Simulation summary

| compound | case | method | remark | Bader charge of the reacting Cu atom at the transition state [e] | Bader charge of the reacting Hf atom at the transition state [e] | Bader charge of the reacting Cl atom at the transition state [e] |
|---|---|---|---|---|---|---|
| Cu(100) (clean surface) | reaction HfCl4 → HfCl3* + Cl* at a full inhibitor layer of aniline (bound by aniline → C6H6N* + ½ H2; 3.9 per nm²), 1.01 nm² cell | r²SCAN+rVV10 | the inhibitors move aside, over an unknown barrier | 0.11 | 2.43 | -0.62 |